Ca2Zn2AsS2Cl (Imm2) | PET-MAD-S 1.6 (machine-learned potential) (remark: without LO-TO splitting) | maximum zone-center phonon frequency (no LO-TO splitting) 429 cm^-1
Mg4Cd2TeSe5 (P1), -1% uniaxial strain along [001] | DFT-PBEsol (remark: without LO-TO splitting) | maximum zone-center phonon frequency (no LO-TO splitting) 292 cm^-1
half-Heusler TiPtGe (F-43m), -1.5% biaxial strain in the (110) plane | DFT (r2SCAN) (remark: without LO-TO splitting) | maximum zone-center phonon frequency (no LO-TO splitting) 261 cm^-1
tetragonal CdCuOS (P4/nmm), +1.5% biaxial strain parallel to (100) | hybrid DFT (HSE06) (remark: without LO-TO splitting) | maximum zone-center phonon frequency (no LO-TO splitting) 635 cm^-1
L10 IrNb, -0.5% axial strain in the [100] direction | DFT (LDA) (remark: without LO-TO splitting) | maximum zone-center phonon frequency (no LO-TO splitting) 212 cm^-1
Ti2MoCu (Fm-3m) | DFT-PBEsol (remark: without LO-TO splitting) | maximum zone-center phonon frequency (no LO-TO splitting) 257 cm^-1
monoclinic ordered Hf0.25Zr0.75Al (Cm) | DFT-PBEsol (remark: without LO-TO splitting) | maximum zone-center phonon frequency (no LO-TO splitting) 394 cm^-1
tetragonal MnPt2Ti (I4/mmm) | DFT-PBEsol (remark: without LO-TO splitting) | maximum zone-center phonon frequency (no LO-TO splitting) 257 cm^-1